Simulation summary

With HSE06 on r²SCAN geometries, we obtain for an O atom (bonded to 3 In and 1 Zn at 2.02 to 2.31 Å) in amorphous mixed oxide of indium, gallium and zinc in the atomic proportions 2:1:1 (defect-free, quenched sample 8) (remark: such values missed their lab check; a learned potential made the glass) a ¹⁷O NMR quadrupolar coupling parameter C_Q of 2.48 MHz.
With HISS, we obtain for a Sc–C defect pair (Sc_Si–C_i) in 4H-SiC (space group P63mc) (on the quasi-cubic site of Si, net spin 0 μB at charge +3 and 1 μB at charge +2) (remark: the same atoms are lower as another defect; one charge is never the lowest (negative U); an unsure charge correction; such values missed their lab check) a vertical transition energy for radiative electron capture, initial charge state +3 of 2.59 eV and a vertical hole photoionization energy of the defect in charge state +3 of 1.09 eV.
Calculations on the reaction Rh(C2H4)2(acac)* → Rh(C2H4)(acac)* + C2H4* on Rh(111) precovered with 10.2 Si per nm² (1.57 nm² cell, acac: acetylacetonate) with harmonic transition-state theory on RPBE//rev-vdW-DF2 (remark: no saddle was found on the path; may be too fast, as any rise to the separated fragments isn't counted; further bonds break past the saddle) yield a base-10 logarithm of the reactive sticking coefficient at 300 °C of 0.0.
With r²SCAN+rVV10, we obtain for the band of the Hf-O stretch of OH bonded to Hf (one mode per cell) at the reacting site after the step (O)2HfCl2* + H2O → (O)2HfCl(OH)* + HCl (earlier: HfCl4 binds at O-H and loses Cl as HCl, then the grafted group loses Cl as HCl to another O-H) on amorphous SiO2 surface model (OH coverage = 4.1 nm⁻²) (1.5 nm² cell) (remark: one small patch, and a learned potential made the glass; the product may have lower forms) an average bond length for the stretching mode of 1.901 Å and a bond-projected interatomic force constant in Cartesian coordinates of 27.5 eV/Å².
With PBEsol ΔSCF on r²SCAN+rVV10 geometries, we obtain for a C atom (in C8H11O2Si; bonded to H and 2 C; one of 5 alike) of the adsorbed product of the step N-H* + SiPh(OMe)3 → N-SiPh(OMe)2* + MeOH on (0001)-oriented β-Si3N4 with surface concentrations of 6.0 × 10¹⁴ NH2/cm² and 6.0 × 10¹⁴ NH/cm² (coverage 0.67 per nm²) (remark: not checked against measurements; the product may have lower forms) a core-level C 1s binding-energy shift (relative to C bonded to H and 2 C in gaseous SiPh(OMe)3, a mean over 2 such atoms) of -1.15 eV.
Calculations on a surface Si atom (bonded to 3 Si, and to Cl and Mo of the adsorbate; 0.4 Å below the adsorbate-free surface's top heavy atom) beside reacted MoCl5 (split into Cl3Mo (on Si) and 2 × Cl (on Si)) on bare Si(100), with buckled dimers (p(2×2)) (coverage 0.85 per nm²) with r²SCAN ΔSCF on r²SCAN+rVV10 geometries (remark: its lab check passed, but had no case like this; other products may be lower) yield a Si 2p3/2 binding energy (referenced to the vacuum level of the adsorbate-free surface, calibrated to one measured line) of 104.86 eV, a Si 2p3/2 chemical shift referenced to the substrate's own Si 2p3/2 line of 0.62 eV, a Si 2p3/2 XPS shift due to initial-state effects, measured from the substrate's own peak of 0.64 eV and a final-state component of the Si 2p3/2 CLS (referenced to the substrate line) of -0.02 eV.
Calculations on a Fe–Li defect pair (Fe_Ga–Li_Ga) in GaN (charge -2, spin 5/2, about Cs symmetry, nucleus: Ga with 4 N at 1.88 to 1.99 Å, 3.14 Å from the atom with the most spin, mean of 2 alike) with r²SCAN on HSE06 geometries (remark: the isotropic part lacks core polarization; in a test radical the isotropic part was over 25% off the all-electron value) yield an isotropic hyperfine parameter a(⁶⁹Ga) of 18.5 MHz and a ⁶⁹Ga anisotropic hyperfine parameter b (A∥ = a + 2b) of 1.52 MHz.
With r²SCAN+rVV10//rev-vdW-DF2, we obtain for Zr(CH2)(CH3)Cp2 adsorbed on Al-terminated D023-ZrAl3(110) (remark: the same calculation in rev-vdW-DF2 missed its lab check) a ΔEf (vs. Zr(s), CH4(g), H2(g)) of 10.85 eV.
With rev-vdW-DF2//r²SCAN+rVV10, we obtain for the reaction Hf* + DME(g) → Hf(DME)* (DME = 1,2-dimethoxyethane) at a top Hf atom (originally bonded to 6 F; already out on the surface, 6.3 Å from its lattice site) on fluorinated (-111) facet of m-HfO2 carrying 18.3 F per square nanometre (in a rebuilt form of the surface, 1.31 nm² cell) (remark: not checked against measurements; includes a rearrangement of the surface; the surface has many rebuilt forms, and lower ones may exist; the surface is metastable, as it has a lower form) an energy of reaction for ligand uptake of -2.09 eV.
Calculations on N on C's site next to S on C's site in C (space group Fd-3m) (charge +2, spin 1/2, about C3v symmetry, nucleus: C with 4 C at 1.52 to 1.55 Å, 2.3 Å from the atom with the most spin, mean of 3 alike) with PBEsol on HSE06 geometries yield an isotropic ¹³C hyperfine coupling constant of 8.02 MHz, a dipolar ¹³C hyperfine coupling constant T (A∥ = a_iso + 2T) of 1.49 MHz and a spin density integrated over the atom's Voronoi cell of 0.011 electrons.
Calculations on the aqueous [Sb(C10H13N2O8)] complex (roughly square pyramidal, singlet, ligand bound by 2 amine N and 3 carboxyl O, protonated at carboxyl O; ligand, in any protonation state: ethylenediaminetetraacetate) with ωB97M-V/SMD//B3LYP-D4 with no outer waters yield a Sb partial atomic charge (IAO) of 1.55 e, an intrinsic atomic orbital charge on the ethylenediaminetetraacetate ligand of -1.55 e and an IAO partial charge of the most positively charged hydrogen atom of 0.438 e.
Calculations on polar orthorhombic (Pca21) Hf0.75Zr0.25O2 with Si on 6.25% of the cation sites (stress-free, one quasi-random Hf23Zr7Si2O64 cell) with HSE06 on r²SCAN+rVV10 geometries (remark: not checked against measurements) yield a calculated energy band gap (counting any defect levels) of 5.9 eV.
Calculations on one H atom on free-standing monolayer h-BN with a 21.8° tilt grain boundary of pentagons and heptagons containing B–B bonds (the relaxed defect's two sides differ, and one is called the upper, where it lands from below) with HSE06-D3(BJ) on r²SCAN+rVV10 geometries (remark: the gap may be that of the cell's other boundary) yield a calculated Eg at Γ (96-atom periodic sheet) of 2.25 eV.
With r2SCAN, we obtain for F in an interstitial position (F_i) in MoSi2 (space group I4/mmm) (another low site, F next to 1 Si and 2 Mo, 1.07 Å from the nearest ideal Si site) a closest F-Si contact of 1.71 Å and a closest F-Mo contact of 2.11 Å.
With r²SCAN with HSE06 band edges, we obtain for Pt in an interstitial position (Pt_i) in Al2MgO4 spinel (remark: a lower state may be missing; spin-orbit coupling matters here, and is left out; less sure for a partly filled d or f shell; the host's gap may be too narrow) a (2+/+) CTL above the VBM of 2.98 eV, a (2+/+) CTL below the CBM of 4.21 eV, a (+/0) CTL above the VBM of 3.50 eV and a donor ionization energy (+/0) of 3.68 eV.
Calculations on Al(CH3)3* → Al(CH3)2* + CH3* on PF3-precovered (3.3 nm⁻²) Al/Co-terminated CoAl(110) (0.91 nm² cell) with RPBE//rev-vdW-DF2 (remark: no saddle, as the path falls straight to the products; DFT didn't follow the whole path) yield an energy of the highest point on the proposed path relative to the gas-phase reactant of 0.95 eV.
With r²SCAN-D4//ωB97X-D3(BJ), we obtain for the gas-phase dissociative electron attachment e⁻ + As(NH2)(NHtBu)2 → As(NHtBu)2⁻ + NH2 (remark: not checked against measurements) a minimum energy thermochemically required for the reaction at 0 K of 1.95 eV.
With G0W0@ωB97X-D3(BJ)//ωB97X-D3(BJ), we obtain for gaseous Ru(allyl)(CO) (name: (allyl)(carbonyl)ruthenium) (remark: not checked against measurements) a vertical ionization energy from occupied level 1 (counted from the HOMO, degenerate levels as one) of 7.6 eV, a vertical ionization energy from occupied level 2 (counted from the HOMO, degenerate levels as one) of 8.0 eV, a vertical ionization energy from occupied level 3 (counted from the HOMO, degenerate levels as one) of 8.1 eV, a vertical ionization energy from occupied level 4 (counted from the HOMO, degenerate levels as one) of 8.2 eV, a vertical ionization energy from occupied level 5 (counted from the HOMO, degenerate levels as one) of 8.3 eV and a vertical ionization energy from occupied level 6 (counted from the HOMO, degenerate levels as one) of 8.5 eV.
Calculations on vacancy-compensated Sr-doped Pca2₁ HfO2, Sr on 6.25% of cation sites and vacancies on 3.12% of O sites (clamped to the polar phase's (111) plane at +2% biaxial strain, in its own lowest orientation, one quasi-random Hf30Sr2O62 cell) with r²SCAN+rVV10 (remark: the best-oriented polar phase is strongly distorted) yield a V/N_cation of 34.14 Å³ and a mean biaxial stress (tension positive) of 3.5 GPa.
With rev-vdW-DF2, we obtain for migration of the N atom deeper into NiAl at its Al-terminated (100) surface (the most weakly bound atom of an adsorbed layer of 4.5 N atoms/nm² (3 per cell), with the others left on the surface, from its most stable site on the surface to that up to 2.15 Å deep) (remark: not checked against measurements) an overall energy barrier without zero-point correction of 1.71 eV, a ΔZPE‡ of -0.01 eV and an attempt frequency at 300 °C of 5.6e+12 s⁻¹.
Calculations on H3PO4 attack on a Si(OH)3-OSiH3 cluster representing SiO2 with Si–O bond rupture in aqueous medium (1 further explicit water, etchant at 1 mol/L, associative path) with ωB97M-V/SMD//B3LYP-D4 (remark: this method missed its lab check) yield a Gibbs energy of activation at 25 °C taken as the largest increase from the reactants or any preceding minimum of 76.8 kJ mol⁻¹, a log10(k_Eyring/s⁻¹) per bond at 25 °C with 1 mol/L etchant of -0.7 and a decimal logarithm of the second-order Eyring rate coefficient per bond in dm³ mol⁻¹ s⁻¹ at 25 °C and infinite dilution of -0.7.
With r2SCAN, we obtain for a freestanding nanowire (growth direction [110], diameter 0.48 nm) of HfAl3 (space group I4/mmm) (D022 structure, 6 atoms per repeat, as Al4Hf2) (remark: partly reconstructed from the ideal cut; magnetic here, unlike the bulk, perhaps spuriously) a mean change in bond length after relaxation, relative to the as-cut structure of -1.5 % and a maximum transverse internuclear separation d_max in the wire of 3.6 Å.
With harmonic transition-state theory on r²SCAN+rVV10//rev-vdW-DF2, we obtain for the reaction W(C6H6)2* + O* → W(cyclo[CCHCHCHCHCH])(C6H6)* + OH* on W(110) (remark: the same calculation in rev-vdW-DF2 missed its lab check on barriers; an adsorbate's ring lies on the surface, and has nearly left its metal) a 300 °C reverse rate constant per site at unit coverages, log10(k/s⁻¹) of -30.8.
Calculations on gaseous Cu(dmae)2 (name: bis(2-dimethylaminoethoxo)copper) with ωB97M-V//ωB97X-D3(BJ) yield an energy change of the cation on relaxation from the neutral geometry of -0.58 eV.
With rev-vdW-DF2, we obtain for the reaction Cu(hfac)(cod)* → Cu(hfac)* + cod* on Al-terminated θ-CuAl2(001) precovered with 1.6 CH3CH(CH2)CH3 per nm² (1.83 nm² cell, cod: 1,5-cyclooctadiene, hfac: hexafluoroacetylacetonate) (remark: this method missed its lab check on clean surfaces' barriers; the layer has a lower arrangement that the search missed; the saddle has no imaginary mode on a rigid slab; the surface itself rearranges; the layer rearranges into a lower form than its reference; the clean surface's value is doubtful; further bonds break past the saddle) a TS energy shift, covered minus clean surface, gas-referenced of 0.02 eV.
With r2SCAN, we obtain for an In atom (bonded to 6 O; 3.34 Å from the defect) at an O vacancy with two H 4.1 and 4.2 Å away (charge 0; as two H on metals; the missing O was bonded to 4 In; the metals nearest to the vacant site are In at 2.3 Å, In at 2.6 Å, In at 2.6 Å, In at 2.8 Å and Zn at 3.0 Å) in amorphous indium zinc oxide with an atomic In:Zn ratio of 1:2 (remark: such values missed their lab check, which had only other elements; a learned potential made the glass; the sign means little, as η is near 1) a ¹¹⁵In quadrupolar coupling constant C_Q of 200 MHz and a η (EFG) of 0.91.
With r²SCAN on HSE06 geometries, we obtain for a B–Y defect pair (B_Al–Y_Al) in AlN (charge -1, spin 1/2, about Cs symmetry, nucleus: Al with 4 N at 1.89 to 1.92 Å, 3.13 Å from the atom with the most spin, mean of 2 alike) an e²qQ/h of ²⁷Al of -2.34 MHz and a spin density integrated over the atom's Voronoi cell of 0.017 electrons.
With r²SCAN+rVV10, we obtain for the etch step (*Ge)3GeF + MeOH(g) → (*Ge)3Ge(OCH3) + HF(g) (MeOH replacing F) on Ge(111), with one F on each top Ge atom (1.25 nm² cell) a ΔZPE of activation from the adsorbed state of -0.03 eV, a zero-point energy correction to the transition-state energy, relative to the separated reactants of 0.05 eV, a ZPE contribution to the adsorption energy of the unreacted adsorbed state of 0.08 eV and a zero-point contribution to the reaction energy with reactants and products both at infinite separation of -0.06 eV.
With r²SCAN+rVV10, we obtain for (In, La) co-doped layered hexagonal AlN with 16.7% In and 16.7% La on the cation sites, layers held flat (stress-free, one quasi-random Al32In8La8N48 cell) (remark: not checked against measurements) a unit-cell edge length a of 3.495 Å and a c of 4.730 Å.
Calculations on an ordered monolayer of the phosphonic acid C4H11O3P (R-PO(OH)2 → RPO3H* + H*, R = butyl, H* on a surface anion) on adsorbate-free rutile-type GeO2(110) (3.74 molecules per nm², 2 per cell) with optB88-vdW on rev-vdW-DF2 geometries (remark: this kind of calculation missed its lab check; sensitive to the slab's thickness; such changes were mostly too negative; a proton has passed between the heads, so the equation gives their average form) yield a work function change upon coating (vacuum level shift, no band bending) of -2.21 eV.
With HSE06 ΔSCF on r²SCAN+rVV10 geometries, we obtain for a Si atom (bonded to 3 H and N, and to O of the surface) of intact adsorbed SiH3(NiPr2) on clean (-111)-oriented monoclinic ZrO2 surface (coverage 0.75 per nm²) (remark: not checked against measurements) a Si 2p3/2 binding energy shift relative to Si bonded to 3 H and N in gas-phase SiH3(NiPr2) of -0.47 eV.
Calculations on the reaction O-H* + InMe3 → O-InMe2* + CH4 (first ligand exchange) on hydroxylated wurtzite ZnO(10-10) with 3.0 terminal OH, 3.0 bridging OH and 3.0 H2O per nm² (1.34 nm² cell) with HSE06-D3(BJ)//r²SCAN+rVV10 (remark: not checked against measurements) yield an overall reaction energy, from separated reactants to separated products of -2.06 eV, an energy of reaction from isolated reactants to adsorbed products, before any product desorbs of -2.29 eV and a product desorption energy of 0.23 eV.